Computed values

With transition-state theory on rev-vdW-DF2//r2SCAN+rVV10, we obtain for the reaction Mo(C6H6)2 → Mo(C6H6)* + C6H6 on β-Si3N4(0001) with 6.0 OH and 6.0 NH per nm² (1.50 nm² cell, gas at 10 Pa) (remark: this method missed its lab check on sticking probabilities; a lower path may exist; an upper limit; from a constrained structure, not a true saddle; the slab has a lower form; with estimated vibrations) a log10 of the rate constant of the reaction from the adsorbed state in s⁻¹ (250 °C) of -15.5.

Calculations on gaseous C5H4N (SMILES [c]1ccncc1) with ωB97M-V//ωB97X-D3(BJ) (remark: not checked against measurements) yield an adiabatic ionization energy of 8.40 eV.

With rev-vdW-DF2, we obtain for adsorbed CCF on Ir(111) a net Bader charge on the adsorbate of -0.40 e, a work function change on adsorption (one adsorbate per 1.03 nm²) of -0.21 eV and a highest harmonic wavenumber of the adsorbate of 1416 cm-1.

Calculations on the gas-phase dissociative ionization e⁻ + GeH3(NEt2) → GeH3⁺ + NEt2 + 2 e⁻ with ωB97M-V//ωB97X-D3(BJ) (remark: not checked against measurements) yield a thermochemical threshold energy at 0 K of 10.82 eV.

Calculations on the protonolysis reaction Zn(C₂H₅)₂(g) + HCl(g) → Zn(C₂H₅)Cl(g) + C₂H₆(g) with ωB97X-D3(BJ) yield a reaction entropy at 298 K and 1 bar of -3.1 J/(mol K) and a zero-point contribution to the reaction enthalpy of 13.5 kJ/mol.

With DD-PBE0, we obtain for interstitial N₂ in a-InGaZnO with In:Ga:Zn = 5:1:6 (E_F = E_C, N₂ gas reference, site bordering a void, molecular N₂ for q = 0, one N without metal bonds, the other with N–In bond length 2.57 Å) (remark: a learned potential made the glass; not checked against measurements; without dispersion; one site in one model) a formation energy (charge 0) of 1.48 eV.

Calculations on a Zn atom (bonded to 4 O at 1.90 to 2.04 Å) in a-InGaZnO (In:Ga:Zn = 4:2:3) (defect-free, melt-quenched sample 6) with LAK on r2SCAN geometries (remark: such values missed their lab check; a learned potential made the glass) yield a quadrupole coupling C_Q of ⁶⁷Zn of 19.1 MHz.

Calculations on P on Si's site next to interstitial H in Si2N2O in Cmc21 (charge -1, spin 1/2, about C1 symmetry, nucleus: Si with 3 N at 1.64 to 1.75 Å and 1 O at 1.65 Å, 4.1 Å from the atom with the most spin) with HSE06 hybrid DFT (remark: this charge is never the stable one; the isotropic part lacks core polarization) yield an isotropic ²⁹Si hyperfine coupling a of -8.22 MHz and an axial ²⁹Si hyperfine coupling b (A∥ = a + 2b) of -1.15 MHz.

Calculations on Pd dissolved in NiAl in #221 (rich limits from the elemental reference phases or the onset of spontaneous vacancy formation, neglecting secondary compound phases) with PBEsol on r2SCAN geometries (remark: the same calculation in r2SCAN missed its lab check; this route is in doubt) yield an equilibrium activation energy of diffusion by Ni vacancies, from its most stable site (Ni-rich) of 3.97 eV, an equilibrium activation energy of diffusion by Al vacancies, from its most stable site (Ni-rich) of 2.90 eV, an equilibrium activation energy of diffusion by Ni vacancies, from its most stable site (Al-rich) of 2.59 eV and an equilibrium activation energy of diffusion by Al vacancies, from its most stable site (Al-rich) of 5.99 eV.

Calculations on breakdown of CH₃N(CH₃)NH already adsorbed on N/Ti-terminated TiN(100) into N(CH₃)₂* and NH* with RPBE//rev-vdW-DF2 yield an activation barrier from the adsorbed reactant of 0.92 eV.

With r2SCAN meta-GGA, we obtain for C on Si's site next to interstitial Co in diamond cubic Si in Fd-3m (charge 0, C2v symmetry, local vibrational mode: the 2nd highest of 3 found about its light atoms) (remark: further local modes may be missing) a share of the mode's kinetic energy (on the defect's C) of 0.81, a share of the mode's kinetic energy (on a Si 1.98 Å from the defect's C, the higher in share of 2 such) of 0.10, a share of the mode's kinetic energy (on a Si 1.98 Å from the defect's C, the lower in share of 2 such) of 0.03, a share of the mode's kinetic energy (on a Si 1.99 Å from the defect's C, the higher in share of 2 such) of 0.02, a share of the mode's kinetic energy (on a Si 1.99 Å from the defect's C, the lower in share of 2 such) of 0.02 and an angle of the motion from a ⟨111⟩ direction (for the defect's C) of 3 degrees.

With r2SCAN meta-GGA, we obtain for the hydrogen-magnesium pair (Hᵢ–Mg_Hf) in monoclinic HfO₂ (charge -1, C1 symmetry, atom: the defect's H, with 1 O, 1 Mg and 1 Hf as neighbours) an on-site force constant (stiffest axis, with all other atoms held) of 35.0 eV/Å², an on-site force constant (middle axis, with all other atoms held) of 4.97 eV/Å², an on-site force constant (softest axis, with all other atoms held) of 2.10 eV/Å² and a harmonic zero-point energy with H less that with D of 88 meV.

Calculations on a C atom (bonded to 3 H and N; one of 6 alike) of intact adsorbed HfCp(NMe2)3 on clean Rh(111) (coverage 1.01 × 10¹⁴ cm⁻²) with r2SCAN ΔSCF on r2SCAN+rVV10 geometries (remark: its lab check passed, but had no case like this) yield a core-level C 1s binding energy (from the Fermi level, calibrated to one measured line) of 285.47 eV.

Calculations on the impurity-diffusion jump of one rhenium atom into a neighboring tantalum vacancy in Ta in #229 (jump distance 2.86 Å, fractional displacement (0.5, 0.5, 0.5)) with r2SCAN + a wind-force scattering model (remark: this method missed its lab check; its sign is often wrong in transition metals) yield an electron-wind coefficient K, the wind's effective charge times the resistivity (negative if pushed along the electron flow) (current along the jump) of 104 μΩ cm.

With RPBE//rev-vdW-DF2, we obtain for the reaction RuCp2* → Ru(cyclo[CCHCHCHCH])(Cp)* + H* on Ru(0001) precovered with 10.1 O per nm² (A = 1.59 nm²) (remark: includes a transfer of charge that depends on the cell, and is probably overstated; the barrier may be too low, as DFT didn't follow the whole path) an activation barrier from the adsorbed reactant of 1.16 eV.

Calculations on wurtzite AlN with Be on 12.5% of the cation sites and Sn on 12.5% of the cation sites (stress-free, one quasi-random Al36Be6Sn6N48 cell, single domain) with r2SCAN+rVV10 (remark: not checked against measurements) yield an elastic constant C11 of 370 GPa, an elastic constant C12 of 130 GPa, an elastic constant C13 of 107 GPa, an elastic constant C33 of 344 GPa and an elastic constant C44 of 108 GPa.

With r2SCAN meta-GGA, we obtain for an In atom (bonded to 5 O and 1 H; to 5 O without the defect; 1.83 Å from the defect) at an O vacancy holding one H (charge -1; as H on metal; the missing O was bonded to 3 In and 1 Zn; nearest metals Zn at 1.7 Å, In at 2.1 Å, In at 2.4 Å, In at 2.5 Å and In at 3.5 Å) in a-InGaZnO (In:Ga:Zn = 3:1:2) (remark: such values missed their lab check, which had only other elements; a learned potential made the glass; it may ionize in a larger cell; metals trap two of the electrons, and in HSE06 such forms are almost never as stable as charge +1) a quadrupole coupling C_Q of ¹¹⁵In of -196 MHz and a field-gradient asymmetry η of 0.61.

With PBEsol + transition-state theory with r2SCAN vibrations, we obtain for the Ru vacancy at the Si-terminated RuSi(111) surface (CsCl structure) (ideal bulk truncation, energetically most favorable termination) (remark: the same calculation in r2SCAN missed its lab check on pure metals' adatoms; this ideal face wouldn't be stable in equilibrium) a log10 of the defect's own diffusion coefficient in cm²/s at 300 °C of -24.2, a log10 of the surface mass-transport diffusivity δD in cm³/s at 100 °C (stoichiometric crystal) of -57.7, a log10 of the surface mass-transport diffusivity δD in cm³/s at 300 °C (stoichiometric crystal) of -41.4 and a log10 of the surface mass-transport diffusivity δD in cm³/s at 400 °C (stoichiometric crystal) of -36.9.

With r2SCAN on r2SCAN+rVV10 geometries, we obtain for one HF molecule in BPSG with an atomic ratio B:P:Si = 3:2:14 (modeled as Si₂₈B₆P₄O₇₅) (in the ring of 5 Si, 1 B, 1 P and 7 O atoms forming one cell's bottleneck, centered 2.23 Å from the closest atom of the undeformed glass, with a closest contact of 1.66 Å between H and O) (remark: not checked against measurements; the glass is a bond-switching model; for the intact gas, which may also react with the glass) a barrier to permeation (highest point of the easiest path through the glass, relative to the free gas) of -0.01 eV and a barrier to diffusion (highest point of the easiest path through the glass, relative to the lowest site) of 0.58 eV.

With r2SCAN meta-GGA, we obtain for an extra In atom in borosilicate glass with four B to 15 Si (q = +1 e, Fermi level in mid-gap, arithmetic mean over the global-minimum sites of the cells) (remark: not checked against measurements; the glass is a bond-switching model) a solution energy (against bulk In) of 0.50 eV and a solution energy (against a free In atom) of -1.90 eV.

Calculations on a free-standing ZrO₂ slab (parent phase: polar orthorhombic Pca21, orientation: (001), cation layers: 6) (polar axis ∥ c, HCl coverage of 1 per 27 Å² cell on each face, face signs from as-cut P) with r2SCAN+rVV10 (remark: not checked against measurements; the film left that phase as it relaxed, and what it became depends on the search; rough, as the bare film leaves this phase) yield an energy change from the bare film (per HCl taken up, negative if favorable) of -1.852 eV.

Calculations on hydrolytic Si–N scission by liquid H2O in a Si(NH₂)₃-N(SiH₃)₂ cluster representing silicon nitride (associative reaction in pure water with 3 more waters included explicitly) with DLPNO-CCSD(T)/CBS//B3LYP-D4 plus ωB97M-V/SMD solvation (remark: this method missed its lab check; probably overstates the barrier, as another protonated group would leave first; ωB97M-V's Si-N barriers are far below those from measured etch rates) yield a Gibbs energy barrier at 25 °C (largest rise from the reactants or any minimum reached first, even off the path) of 100.0 kJ/mol and a log10 of the Eyring rate per bond in s⁻¹ (25 °C, in pure water) of -4.7.

Calculations on layered-hexagonal ZnO with zero layer buckling imposed (wz (0001) in-plane lattice, ε_∥ = +2%) with HSE06 on r2SCAN+rVV10 geometries (remark: this method missed its lab check) yield a calculated band gap of 2.86 eV.

With r2SCAN meta-GGA, we obtain for a single Ti adatom on D022-Al₃Ti(001) with Al termination (ideal bulk truncation, energetically most favorable termination) (remark: not checked against measurements; its lowest form is Ti on Al's site plus Al adatom; uses lower magnetic states in which it wasn't relaxed) a Vineyard attempt frequency of 13 THz and a magnitude of the saddle's imaginary frequency of 3.2 THz.